Relaxed structures from a DFT study of Ni at the Σ7 (111) twist grain boundary in fcc Cu

They can include metastable forms and reference structures, such as a clean host or a free molecule. Learned potentials proposed many of the starting structures, and made any amorphous part.

A periodic cell (Cu272Ni), relaxed in r2SCAN with the first 42 atoms held:
273
Lattice="10.0342 5.7932 0 -10.0342 5.7932 0 0.9193 1.8469 27.0566" pbc="T T T"
Cu -2.649 2.04 0.041
Cu -4.966 2.892 0.038
Cu 1.723 2.892 0.038
Cu -0.711 3.716 0.015
Cu 5.978 3.716 0.015
Cu -7.898 6.226 0.034
Cu -1.209 6.226 0.034
Cu 5.481 6.226 0.034
Cu -5.994 7.833 0.041
Cu 0.696 7.833 0.041
Cu -1.621 8.685 0.038
Cu 2.634 9.509 0.015
Cu -0.296 1.278 0.087
Cu -3.052 4.601 0.088
Cu 3.637 4.601 0.088
Cu -5.489 5.315 0.107
Cu 1.201 5.315 0.107
Cu 7.89 5.315 0.107
Cu -3.64 7.071 0.087
Cu 3.049 7.071 0.087
Cu 0.293 10.394 0.088
Cu 1.228 2.668 24.914
Cu -2.705 5.989 24.91
Cu 3.984 5.988 24.91
Cu -4.551 7.746 24.891
Cu 2.138 7.746 24.891
Cu 8.828 7.746 24.891
Cu -2.117 8.461 24.914
Cu 4.572 8.461 24.914
Cu 0.64 11.782 24.91
Cu 3.565 3.552 24.982
Cu -0.69 4.374 24.962
Cu -5.063 5.232 24.956
Cu 1.626 5.232 24.956
Cu -6.964 6.836 24.963
Cu -0.274 6.836 24.963
Cu 6.415 6.836 24.963
Cu 0.22 9.345 24.982
Cu 6.91 9.345 24.982
Cu -4.034 10.167 24.962
Cu 2.655 10.167 24.962
Cu -1.718 11.024 24.956
Cu 2.633 1.785 2.12
Cu 0.251 2.63 2.112
Cu -2.138 3.434 2.11
Cu 4.552 3.434 2.11
Cu -4.521 4.264 2.136
Cu 2.169 4.264 2.136
Cu -6.939 5.096 2.116
Cu -0.249 5.096 2.116
Cu 6.44 5.096 2.116
Cu -9.314 5.941 2.131
Cu -2.625 5.941 2.132
Cu 4.064 5.941 2.131
Cu -5.021 6.749 2.134
Cu 1.668 6.749 2.134
Cu 8.358 6.749 2.135
Cu -0.711 7.578 2.121
Cu 5.978 7.578 2.121
Cu -3.093 8.424 2.113
Cu 3.596 8.424 2.113
Cu 1.207 9.227 2.11
Cu -1.176 10.057 2.135
Cu 1.2 1.513 4.184
Cu -1.186 2.337 4.183
Cu -3.573 3.16 4.187
Cu 3.117 3.16 4.186
Cu -5.967 3.994 4.185
Cu 0.722 3.993 4.184
Cu -1.67 4.817 4.183
Cu 5.02 4.817 4.182
Cu -4.056 5.647 4.193
Cu 2.634 5.646 4.193
Cu 9.324 5.646 4.191
Cu -6.448 6.471 4.186
Cu 0.241 6.471 4.188
Cu 6.931 6.471 4.188
Cu -2.145 7.306 4.186
Cu 4.545 7.306 4.186
Cu -4.53 8.129 4.183
Cu 2.158 8.129 4.183
Cu -0.229 8.953 4.187
Cu -2.622 9.787 4.185
Cu 1.674 10.61 4.182
Cu -0.234 1.23 6.248
Cu 1.677 2.883 6.248
Cu -0.714 3.713 6.248
Cu 3.588 4.536 6.25
Cu -7.881 6.193 6.245
Cu -1.191 6.194 6.249
Cu 5.499 6.194 6.247
Cu 3.11 7.023 6.25
Cu -5.967 7.848 6.25
Cu 5.021 8.677 6.25
Cu -4.057 9.505 6.25
Cu 2.63 9.505 6.248
Cu 0.242 10.33 6.249
Cu -3.102 4.54 6.252
Cu -5.49 5.366 6.251
Cu 1.199 5.366 6.252
Cu 7.889 5.367 6.252
Cu -3.579 7.024 6.251
Cu 0.72 7.847 6.254
Cu 7.411 7.849 6.251
Cu -1.668 8.676 6.251
Cu 0.238 2.608 8.311
Cu -2.149 3.433 8.316
Cu 4.54 3.429 8.316
Cu -4.535 4.256 8.313
Cu 2.153 4.254 8.313
Cu -6.922 5.089 8.311
Cu -0.232 5.09 8.31
Cu 6.457 5.087 8.312
Cu -2.622 5.921 8.315
Cu 4.064 5.913 8.307
Cu -5.011 6.743 8.314
Cu 1.676 6.744 8.317
Cu 8.368 6.744 8.316
Cu -7.403 7.566 8.312
Cu -0.72 7.567 8.322
Cu 5.976 7.567 8.313
Cu -3.104 8.396 8.319
Cu 3.582 8.401 8.312
Cu 1.193 9.225 8.316
Cu -1.192 10.048 8.312
Cu 0.718 11.707 8.305
Cu 1.186 1.504 10.361
Cu -1.198 2.336 10.388
Cu -3.586 3.138 10.386
Cu 3.106 3.136 10.385
Cu 0.719 3.984 10.375
Cu -1.663 4.823 10.363
Cu 5.03 4.81 10.364
Cu -4.046 5.626 10.363
Cu 2.631 5.62 10.367
Cu -6.428 6.465 10.379
Cu 0.247 6.469 10.379
Cu 6.949 6.461 10.38
Ni -2.159 7.296 10.358
Cu 4.53 7.296 10.362
Cu -4.53 8.122 10.385
Cu 2.145 8.127 10.388
Cu -0.251 8.923 10.386
Cu -2.623 9.763 10.375
Cu 4.067 9.778 10.376
Cu 1.683 10.603 10.363
Cu -0.711 11.41 10.365
Cu -3.04 4.488 12.413
Cu 3.649 4.49 12.412
Cu -7.876 6.245 12.388
Cu -1.196 6.25 12.376
Cu 5.5 6.244 12.388
Cu -3.615 6.96 12.392
Cu 3.063 6.959 12.408
Cu 9.754 6.957 12.407
Cu -1.72 8.662 12.445
Cu 0.304 10.28 12.411
Cu 1.629 2.877 12.457
Cu -0.688 3.729 12.454
Cu -5.466 5.336 12.462
Cu 1.216 5.338 12.462
Cu 7.908 5.333 12.462
Cu -5.966 7.846 12.479
Cu 0.72 7.846 12.481
Cu 7.41 7.845 12.48
Cu 4.974 8.669 12.458
Cu -4.034 9.519 12.455
Cu 2.658 9.521 12.454
Cu 0.271 1.64 14.645
Cu 2.632 2.392 14.598
Cu -1.742 3.251 14.588
Cu 0.693 4.074 14.568
Cu -3.659 4.956 14.637
Cu 3.03 4.958 14.638
Cu -5.502 6.581 14.588
Cu 1.186 6.581 14.591
Cu 7.876 6.579 14.59
Cu -3.077 7.431 14.637
Cu 3.616 7.433 14.645
Cu -0.714 8.188 14.593
Cu 5.978 8.185 14.598
Cu -5.087 9.045 14.589
Cu 1.603 9.045 14.588
Cu -2.651 9.866 14.569
Cu 4.038 9.867 14.57
Cu -0.315 10.75 14.635
Cu -1.226 5.673 14.655
Cu 5.462 5.673 14.664
Cu 2.116 11.467 14.664
Cu -0.268 2.996 16.668
Cu 2.121 3.799 16.664
Cu -2.185 4.628 16.689
Cu 4.503 4.628 16.692
Cu -6.457 5.461 16.672
Cu 0.231 5.461 16.671
Cu 6.921 5.46 16.673
Cu -4.08 6.304 16.684
Cu 2.608 6.305 16.686
Cu 9.298 6.303 16.684
Cu -8.375 7.114 16.691
Cu -1.686 7.113 16.685
Cu 5.004 7.113 16.691
Cu -5.994 7.943 16.677
Cu 0.695 7.943 16.675
Cu 7.386 7.943 16.676
Cu -3.613 8.788 16.666
Cu 3.076 8.789 16.668
Cu -1.223 9.591 16.664
Cu 5.467 9.591 16.665
Cu 1.158 10.421 16.692
Cu 1.171 2.709 18.739
Cu -3.131 3.532 18.745
Cu 3.558 3.532 18.746
Cu -0.737 4.366 18.742
Cu 5.953 4.364 18.742
Cu -5.033 5.191 18.74
Cu 1.656 5.191 18.741
Cu -2.648 6.018 18.747
Cu 4.041 6.018 18.749
Cu -6.947 6.843 18.746
Cu -0.258 6.844 18.743
Cu 6.432 6.844 18.746
Cu -4.56 7.678 18.741
Cu 2.129 7.678 18.741
Cu 8.819 7.678 18.741
Cu -2.173 8.502 18.737
Cu 4.516 8.502 18.739
Cu 0.213 9.325 18.745
Cu 2.608 10.159 18.742
Cu -1.689 10.983 18.74
Cu 0.696 11.811 18.749
Cu -1.695 3.26 20.809
Cu 0.699 4.093 20.806
Cu -3.603 4.916 20.813
Cu 3.086 4.916 20.814
Cu -1.217 5.741 20.81
Cu 5.473 5.74 20.811
Cu -5.519 6.575 20.807
Cu 1.17 6.575 20.806
Cu 7.86 6.575 20.807
Cu -3.128 7.4 20.802
Cu 3.561 7.401 20.803
Cu 10.251 7.401 20.804
Cu -7.433 8.228 20.812
Cu -0.744 8.228 20.811
Cu 5.946 8.228 20.812
Cu -5.041 9.053 20.809
Cu 1.649 9.054 20.81
Cu -2.646 9.886 20.806
Cu 4.044 9.887 20.806
Cu -0.259 10.709 20.813
Cu 2.128 11.534 20.811
Cu -0.246 2.997 22.861
Cu 2.135 3.827 22.887
Cu -2.164 4.63 22.884
Cu 4.526 4.63 22.885
Cu 0.217 5.476 22.875
Cu 6.907 5.475 22.875
Cu -4.091 6.305 22.862
Cu 2.598 6.305 22.863
Cu -8.386 7.114 22.867
Cu -1.696 7.114 22.867
Cu 4.993 7.114 22.867
Cu -6.009 7.958 22.881
Cu 0.68 7.958 22.88
Cu 7.37 7.958 22.88
Cu -3.591 8.79 22.86
Cu 3.098 8.79 22.861
Cu -1.209 9.62 22.887
Cu 5.48 9.62 22.887
Cu 1.181 10.423 22.885
Cu 3.562 11.269 22.876
Cu -0.747 12.098 22.863

A periodic cell (Cu272Ni), relaxed in r2SCAN with the first 42 atoms held:
273
Lattice="10.0342 5.7932 0 -10.0342 5.7932 0 0.9193 1.8469 27.0566" pbc="T T T"
Cu -2.649 2.04 0.041
Cu -4.966 2.892 0.038
Cu 1.723 2.892 0.038
Cu -0.711 3.716 0.015
Cu 5.978 3.716 0.015
Cu -7.898 6.226 0.034
Cu -1.209 6.226 0.034
Cu 5.481 6.226 0.034
Cu -5.994 7.833 0.041
Cu 0.696 7.833 0.041
Cu -1.621 8.685 0.038
Cu 2.634 9.509 0.015
Cu -0.296 1.278 0.087
Cu -3.052 4.601 0.088
Cu 3.637 4.601 0.088
Cu -5.489 5.315 0.107
Cu 1.201 5.315 0.107
Cu 7.89 5.315 0.107
Cu -3.64 7.071 0.087
Cu 3.049 7.071 0.087
Cu 0.293 10.394 0.088
Cu 1.228 2.668 24.914
Cu -2.705 5.989 24.91
Cu 3.984 5.988 24.91
Cu -4.551 7.746 24.891
Cu 2.138 7.746 24.891
Cu 8.828 7.746 24.891
Cu -2.117 8.461 24.914
Cu 4.572 8.461 24.914
Cu 0.64 11.782 24.91
Cu 3.565 3.552 24.982
Cu -0.69 4.374 24.962
Cu -5.063 5.232 24.956
Cu 1.626 5.232 24.956
Cu -6.964 6.836 24.963
Cu -0.274 6.836 24.963
Cu 6.415 6.836 24.963
Cu 0.22 9.345 24.982
Cu 6.91 9.345 24.982
Cu -4.034 10.167 24.962
Cu 2.655 10.167 24.962
Cu -1.718 11.024 24.956
Cu 2.634 1.785 2.121
Cu 0.252 2.63 2.112
Cu -2.138 3.434 2.11
Cu 4.552 3.434 2.109
Cu -4.521 4.264 2.136
Cu 2.169 4.265 2.136
Cu -6.938 5.096 2.117
Cu -0.249 5.096 2.117
Cu 6.441 5.096 2.116
Cu -9.314 5.941 2.132
Cu -2.625 5.941 2.131
Cu 4.065 5.941 2.131
Cu -5.021 6.749 2.134
Cu 1.669 6.749 2.134
Cu 8.359 6.749 2.134
Cu -0.711 7.579 2.121
Cu 5.979 7.579 2.121
Cu -3.093 8.424 2.112
Cu 3.596 8.424 2.112
Cu 1.207 9.227 2.11
Cu -1.175 10.058 2.135
Cu 1.201 1.513 4.186
Cu -1.185 2.336 4.183
Cu -3.573 3.16 4.187
Cu 3.117 3.16 4.186
Cu -5.967 3.994 4.185
Cu 0.723 3.994 4.185
Cu -1.669 4.818 4.183
Cu 5.02 4.817 4.181
Cu -4.055 5.646 4.192
Cu 2.635 5.647 4.192
Cu 9.325 5.647 4.192
Cu -6.448 6.471 4.187
Cu 0.242 6.472 4.187
Cu 6.932 6.471 4.187
Cu -2.144 7.307 4.185
Cu 4.545 7.307 4.184
Cu -4.531 8.13 4.183
Cu 2.159 8.13 4.183
Cu -0.228 8.954 4.187
Cu -2.622 9.787 4.184
Cu 1.675 10.611 4.183
Cu 1.678 2.885 6.249
Cu -0.712 3.713 6.248
Cu 3.588 4.538 6.248
Cu -7.88 6.194 6.249
Cu -1.191 6.195 6.247
Cu 5.499 6.194 6.245
Cu -3.579 7.023 6.249
Cu 3.111 7.025 6.249
Cu -1.668 8.678 6.249
Cu 5.022 8.677 6.249
Cu -4.058 9.506 6.247
Cu 2.632 9.507 6.25
Cu -0.232 1.229 6.252
Cu -3.102 4.537 6.25
Cu -5.491 5.366 6.254
Cu 1.2 5.368 6.252
Cu 7.89 5.367 6.251
Cu -5.967 7.848 6.25
Cu 7.413 7.848 6.251
Cu 0.723 7.851 6.253
Cu 0.244 10.331 6.252
Cu 0.239 2.607 8.312
Cu -2.149 3.432 8.316
Cu 4.54 3.432 8.315
Cu -4.538 4.256 8.314
Cu 2.154 4.256 8.313
Cu -6.928 5.091 8.319
Cu -0.232 5.091 8.312
Cu 6.457 5.09 8.31
Cu -2.625 5.915 8.307
Cu 4.066 5.916 8.305
Cu -5.012 6.745 8.316
Cu 1.681 6.746 8.316
Cu 8.37 6.742 8.317
Cu -7.403 7.569 8.311
Cu -0.711 7.57 8.313
Cu 5.977 7.568 8.313
Cu -3.106 8.401 8.311
Cu 3.584 8.402 8.31
Cu 1.199 9.231 8.324
Cu -1.191 10.048 8.312
Cu 0.725 11.702 8.316
Cu 1.189 1.493 10.359
Cu -1.196 2.334 10.388
Cu -3.589 3.14 10.386
Cu 3.103 3.137 10.384
Cu 0.722 3.981 10.376
Cu -1.658 4.813 10.364
Cu 5.03 4.813 10.363
Cu -4.055 5.621 10.367
Cu 2.635 5.623 10.366
Cu -6.438 6.458 10.378
Cu 0.262 6.468 10.381
Cu 6.952 6.465 10.38
Cu -2.155 7.301 10.362
Cu 4.53 7.3 10.36
Cu -4.544 8.126 10.387
Cu 2.146 8.141 10.386
Cu -0.232 8.94 10.383
Cu -2.622 9.777 10.375
Cu 4.054 9.783 10.375
Ni 1.686 10.607 10.36
Cu -0.698 11.41 10.366
Cu -3.038 4.493 12.412
Cu 3.65 4.491 12.412
Cu -7.88 6.237 12.374
Cu -1.186 6.248 12.389
Cu 5.501 6.248 12.388
Cu -3.623 6.962 12.407
Cu 3.063 6.964 12.405
Cu 9.753 6.961 12.408
Cu 2.654 9.53 12.442
Cu 0.313 10.289 12.399
Cu 1.628 2.873 12.457
Cu -0.687 3.728 12.455
Cu -5.467 5.338 12.463
Cu 1.221 5.336 12.463
Cu 7.911 5.337 12.462
Cu -5.972 7.844 12.48
Cu 0.72 7.849 12.48
Cu 7.409 7.848 12.48
Cu -1.712 8.673 12.457
Cu 4.972 8.674 12.456
Cu -4.032 9.521 12.454
Cu 0.268 1.639 14.646
Cu 2.631 2.39 14.596
Cu -1.744 3.25 14.589
Cu 0.692 4.072 14.57
Cu -3.662 4.954 14.637
Cu 3.029 4.955 14.637
Cu -5.504 6.579 14.591
Cu 1.185 6.579 14.589
Cu 7.875 6.579 14.589
Cu -3.075 7.431 14.647
Cu 3.614 7.432 14.643
Cu -0.713 8.183 14.598
Cu 5.975 8.184 14.597
Cu -5.087 9.043 14.588
Cu 1.604 9.044 14.584
Cu -2.653 9.865 14.568
Cu 4.035 9.865 14.568
Cu -0.317 10.745 14.628
Cu -1.231 5.671 14.664
Cu 5.459 5.672 14.663
Cu 2.114 11.468 14.656
Cu -0.27 2.994 16.669
Cu 2.121 3.796 16.664
Cu -2.188 4.626 16.692
Cu 4.502 4.626 16.692
Cu -6.46 5.46 16.669
Cu 0.231 5.46 16.671
Cu 6.92 5.459 16.671
Cu -4.082 6.303 16.686
Cu 2.608 6.303 16.685
Cu 9.297 6.301 16.683
Cu -8.376 7.112 16.689
Cu -1.686 7.113 16.691
Cu 5.002 7.113 16.69
Cu -5.994 7.942 16.677
Cu 0.695 7.942 16.675
Cu 7.384 7.941 16.676
Cu -3.614 8.788 16.668
Cu 3.075 8.788 16.667
Cu -1.224 9.59 16.664
Cu 5.465 9.59 16.665
Cu 1.157 10.42 16.686
Cu 1.17 2.708 18.739
Cu -3.132 3.53 18.746
Cu 3.557 3.531 18.747
Cu -0.738 4.364 18.742
Cu 5.952 4.364 18.742
Cu -5.035 5.19 18.74
Cu 1.655 5.189 18.74
Cu -2.649 6.017 18.749
Cu 4.04 6.017 18.749
Cu -6.948 6.843 18.744
Cu -0.258 6.843 18.745
Cu 6.431 6.843 18.745
Cu -4.56 7.678 18.742
Cu 2.128 7.678 18.741
Cu 8.818 7.677 18.741
Cu -2.174 8.502 18.739
Cu 4.515 8.502 18.739
Cu 0.213 9.325 18.744
Cu 2.606 10.158 18.741
Cu -1.69 10.983 18.74
Cu 0.695 11.81 18.747
Cu -1.696 3.259 20.81
Cu 0.698 4.093 20.806
Cu -3.604 4.915 20.813
Cu 3.085 4.916 20.814
Cu -1.217 5.74 20.811
Cu 5.472 5.74 20.811
Cu -5.52 6.574 20.806
Cu 1.17 6.574 20.807
Cu 7.858 6.574 20.807
Cu -3.129 7.4 20.804
Cu 3.56 7.4 20.803
Cu 10.25 7.4 20.803
Cu -7.433 8.227 20.812
Cu -0.744 8.228 20.811
Cu 5.945 8.227 20.812
Cu -5.041 9.053 20.81
Cu 1.649 9.053 20.809
Cu -2.647 9.886 20.806
Cu 4.042 9.886 20.806
Cu -0.259 10.709 20.812
Cu 2.127 11.533 20.81
Cu -0.247 2.997 22.861
Cu 2.135 3.826 22.887
Cu -2.165 4.63 22.885
Cu 4.525 4.63 22.885
Cu 0.217 5.475 22.876
Cu 6.907 5.475 22.876
Cu -4.092 6.305 22.862
Cu 2.598 6.305 22.863
Cu -8.386 7.113 22.867
Cu -1.696 7.113 22.867
Cu 4.993 7.113 22.867
Cu -6.009 7.957 22.881
Cu 0.68 7.957 22.88
Cu 7.37 7.958 22.88
Cu -3.591 8.79 22.861
Cu 3.098 8.79 22.861
Cu -1.21 9.62 22.887
Cu 5.48 9.62 22.887
Cu 1.181 10.423 22.885
Cu 3.562 11.268 22.875
Cu -0.747 12.098 22.862

A slab (Cu272Ni), relaxed in r2SCAN with the first 42 atoms held:
273
Lattice="10.0342 5.7932 0 -10.0342 5.7932 0 0 0 37.83" pbc="T T F"
Cu -1.196 1.985 16.758
Cu 1.238 2.7 16.771
Cu -3.12 3.577 16.845
Cu 3.57 3.576 16.845
Cu -7.377 4.401 16.824
Cu -0.688 4.401 16.824
Cu 6.002 4.401 16.824
Cu -5.055 5.263 16.818
Cu 1.634 5.263 16.818
Cu 8.324 5.262 16.818
Cu -9.389 6.02 16.764
Cu -2.7 6.02 16.764
Cu 3.989 6.02 16.764
Cu -6.956 6.858 16.823
Cu -0.267 6.858 16.823
Cu 6.422 6.858 16.823
Cu -4.541 7.778 16.758
Cu 2.148 7.778 16.758
Cu -2.107 8.493 16.771
Cu 4.583 8.493 16.771
Cu 0.225 9.37 16.845
Cu -6.488 5.548 18.933
Cu 0.201 5.548 18.933
Cu 6.891 5.547 18.933
Cu -1.233 1.346 19.019
Cu -3.642 2.269 18.954
Cu 3.047 2.269 18.954
Cu 0.613 3.101 19.006
Cu -1.733 3.868 18.957
Cu 4.956 3.868 18.957
Cu -4.057 4.72 18.957
Cu 2.633 4.72 18.957
Cu -8.827 6.426 19.011
Cu -2.138 6.426 19.011
Cu 4.552 6.426 19.011
Cu -4.577 7.139 19.019
Cu 2.112 7.139 19.019
Cu -0.297 8.062 18.954
Cu -2.732 8.894 19.006
Cu 3.957 8.894 19.006
Cu 1.612 9.661 18.957
Cu -0.712 10.513 18.957
Cu 0.221 1.646 6.512
Cu -4.081 2.472 6.513
Cu 2.609 2.474 6.514
Cu -1.691 3.302 6.512
Cu 5 3.3 6.514
Cu -5.994 4.126 6.514
Cu 0.698 4.132 6.514
Cu -3.603 4.955 6.513
Cu 3.086 4.957 6.514
Cu -7.903 5.781 6.515
Cu -1.216 5.781 6.513
Cu 5.478 5.782 6.514
Cu -5.514 6.61 6.514
Cu 1.174 6.615 6.531
Cu 7.867 6.61 6.512
Cu -3.121 7.439 6.513
Cu 3.57 7.436 6.512
Cu -0.73 8.265 6.532
Cu 1.651 9.09 6.532
Cu -2.642 9.919 6.514
Cu -0.257 10.753 6.513
Ni 0.699 7.989 8.548
Cu -0.734 0.539 8.554
Cu 1.652 1.366 8.555
Cu -2.647 2.195 8.554
Cu -0.257 3.027 8.554
Cu -4.562 3.849 8.556
Cu 2.131 3.854 8.557
Cu -2.169 4.678 8.555
Cu 4.519 4.679 8.556
Cu -6.472 5.503 8.557
Cu 0.221 5.517 8.559
Cu 6.913 5.502 8.556
Cu -4.078 6.333 8.554
Cu 2.602 6.34 8.557
Cu -1.681 7.163 8.557
Cu 4.997 7.16 8.555
Cu -5.992 7.988 8.555
Cu -3.599 8.815 8.555
Cu 3.076 8.811 8.558
Cu -1.204 9.636 8.559
Cu 1.173 10.46 8.56
Cu -1.213 1.915 10.608
Cu 1.176 2.744 10.61
Cu -3.124 3.57 10.613
Cu 3.564 3.57 10.614
Cu -7.423 4.396 10.615
Cu -0.734 4.4 10.611
Cu 5.955 4.397 10.612
Cu -5.034 5.226 10.612
Cu 1.654 5.227 10.614
Cu 8.347 5.225 10.611
Cu -9.334 6.051 10.61
Cu -2.645 6.055 10.61
Cu 4.041 6.053 10.61
Cu -6.948 6.881 10.612
Cu -0.254 6.888 10.604
Cu 6.431 6.881 10.611
Cu -4.558 7.709 10.609
Cu 2.123 7.709 10.602
Cu -2.168 8.538 10.612
Cu 4.519 8.536 10.61
Cu 0.224 9.356 10.606
Cu 0.223 1.642 12.667
Cu -4.08 2.473 12.677
Cu 2.609 2.472 12.678
Cu -1.688 3.295 12.675
Cu 5 3.295 12.677
Cu -5.984 4.129 12.674
Cu 0.705 4.128 12.674
Cu -3.596 4.954 12.677
Cu 3.092 4.954 12.677
Cu -7.9 5.776 12.674
Cu -1.209 5.777 12.671
Cu 5.478 5.777 12.673
Cu -5.515 6.611 12.674
Cu 1.174 6.611 12.672
Cu 7.863 6.611 12.673
Cu -3.122 7.436 12.667
Cu 3.566 7.437 12.665
Cu -0.735 8.265 12.676
Cu 1.656 9.088 12.675
Cu -2.64 9.922 12.674
Cu -0.252 10.744 12.674
Cu -0.74 0.544 14.723
Cu 1.657 1.352 14.726
Cu -2.656 2.196 14.746
Cu -0.238 3.028 14.724
Cu -4.545 3.86 14.749
Cu 2.145 3.86 14.749
Cu -2.156 4.662 14.745
Cu 4.532 4.662 14.746
Cu -6.465 5.506 14.739
Cu 0.224 5.506 14.738
Cu 6.914 5.506 14.738
Cu -4.085 6.338 14.724
Cu 2.604 6.339 14.724
Cu -1.687 7.146 14.726
Cu 5.002 7.146 14.726
Cu -6.001 7.989 14.746
Cu 0.688 7.989 14.745
Cu -3.583 8.821 14.725
Cu 3.106 8.821 14.724
Cu -1.2 9.653 14.748
Cu 1.188 10.454 14.746
Cu -3.144 3.614 21.041
Cu 3.545 3.614 21.041
Cu -5.527 4.457 21.031
Cu 1.162 4.457 21.031
Cu -7.915 5.261 21.03
Cu -1.226 5.26 21.03
Cu 5.464 5.261 21.03
Cu -6.028 6.924 21.034
Cu 0.662 6.924 21.034
Cu 7.351 6.924 21.034
Cu 0.201 9.407 21.041
Cu -2.182 10.25 21.031
Cu -0.266 0.299 21.054
Cu 1.631 1.975 21.053
Cu -0.766 2.782 21.053
Cu -3.61 6.093 21.055
Cu 3.079 6.093 21.054
Cu -1.713 7.769 21.053
Cu 4.976 7.769 21.053
Cu -4.11 8.575 21.053
Cu 2.579 8.575 21.053
Cu 0.198 1.683 23.114
Cu -2.194 2.508 23.108
Cu -4.579 3.343 23.108
Cu 2.11 3.343 23.108
Cu -6.966 4.165 23.104
Cu -0.276 4.165 23.104
Cu 6.413 4.165 23.103
Cu -2.664 4.991 23.108
Cu 4.026 4.991 23.108
Cu -5.058 5.824 23.105
Cu 1.632 5.824 23.105
Cu 8.321 5.824 23.105
Cu -7.449 6.647 23.104
Cu -0.76 6.647 23.104
Cu 5.929 6.647 23.104
Cu -3.146 7.477 23.114
Cu 3.543 7.477 23.114
Cu -5.539 8.301 23.108
Cu 1.15 8.301 23.108
Cu -1.235 9.136 23.108
Cu 0.681 10.784 23.107
Cu -1.236 1.407 25.175
Cu -3.626 2.234 25.173
Cu 3.063 2.234 25.173
Cu 0.676 3.062 25.174
Cu -1.712 3.888 25.173
Cu 4.977 3.888 25.172
Cu -4.102 4.718 25.173
Cu 2.588 4.718 25.173
Cu -6.492 5.545 25.171
Cu 0.198 5.545 25.171
Cu 6.887 5.545 25.171
Cu -8.88 6.372 25.174
Cu -2.191 6.371 25.175
Cu 4.498 6.372 25.175
Cu -4.581 7.2 25.175
Cu 2.108 7.2 25.175
Cu -0.281 8.027 25.172
Cu -2.669 8.856 25.174
Cu 4.021 8.856 25.174
Cu 1.632 9.682 25.173
Cu -0.757 10.512 25.173
Cu -0.283 0.303 27.239
Cu 1.628 1.958 27.239
Cu -0.761 2.785 27.239
Cu -3.15 3.613 27.238
Cu 3.539 3.613 27.238
Cu -5.539 4.441 27.238
Cu 1.15 4.441 27.238
Cu -7.928 5.268 27.238
Cu -1.239 5.268 27.238
Cu 5.451 5.268 27.238
Cu -3.628 6.096 27.239
Cu 3.061 6.096 27.239
Cu -6.017 6.923 27.238
Cu 0.672 6.923 27.238
Cu 7.361 6.923 27.238
Cu -1.717 7.751 27.239
Cu 4.973 7.751 27.239
Cu -4.105 8.579 27.239
Cu 2.584 8.579 27.239
Cu 0.195 9.406 27.238
Cu -2.194 10.234 27.238
Cu 0.197 1.678 29.298
Cu -2.192 2.505 29.297
Cu -4.581 3.333 29.297
Cu 2.108 3.333 29.297
Cu -6.97 4.161 29.298
Cu -0.281 4.161 29.298
Cu 6.409 4.161 29.297
Cu -2.67 4.988 29.297
Cu 4.019 4.988 29.297
Cu -5.059 5.816 29.298
Cu 1.63 5.816 29.298
Cu 8.32 5.816 29.298
Cu -7.448 6.643 29.297
Cu -0.759 6.643 29.297
Cu 5.931 6.643 29.297
Cu -3.148 7.471 29.298
Cu 3.542 7.471 29.298
Cu -5.537 8.299 29.297
Cu 1.152 8.299 29.297
Cu -1.237 9.127 29.297
Cu 0.675 10.781 29.297
Cu -1.235 1.401 31.34
Cu -3.624 2.229 31.34
Cu 3.066 2.229 31.339
Cu 0.677 3.056 31.34
Cu -1.712 3.884 31.34
Cu 4.977 3.884 31.339
Cu -4.101 4.711 31.339
Cu 2.588 4.712 31.339
Cu -6.491 5.539 31.34
Cu 0.199 5.539 31.34
Cu 6.888 5.539 31.34
Cu -8.88 6.367 31.34
Cu -2.19 6.366 31.34
Cu 4.499 6.367 31.34
Cu -4.579 7.194 31.34
Cu 2.11 7.194 31.34
Cu -0.279 8.022 31.339
Cu -2.668 8.85 31.34
Cu 4.021 8.85 31.34
Cu 1.632 9.677 31.34
Cu -0.757 10.505 31.339
